- amorphous SiO2 with 4.1 OH per nm², C atom (in a molecule with no bond to the surface; bonded to 2 O and C) of intact adsorbed EtCOOH, coverage 0.69 per nm²: r²SCAN ΔSCF on r²SCAN+rVV10 geometries (remark: its lab check passed, but had no case like this; one small patch, and a learned potential made the glass; the surface is metastable, as it has a lower form) C 1s core-electron binding energy (CEBE) from the adsorbate-free substrate's vacuum level on a scale anchored to one measured line 294.57 eV